- amorphous InGaZnO4, In atom (neighbours O at 2.10, 2.11, 2.17 and 2.41 Å; nearest metal Zn at 2.98 Å; 2.06 Å from the defect) with the most spin in its sphere at an O vacancy (charge +1; the missing O was bonded to 2 In and 1 Ga; nearest metals In at 2.1 Å, In at 2.2 Å, Ga at 3.0 Å, In at 3.2 Å and Ga at 3.5 Å): HSE06 on r2SCAN geometries (remark: a learned potential made the glass; it may ionize in a larger cell; this form is never the stable one in HSE06) net s spin on the atom (in its PAW sphere) 0.172 electrons, net p spin on the atom (in its PAW sphere) 0.073 electrons, net d spin on the atom (in its PAW sphere) 0.001 electrons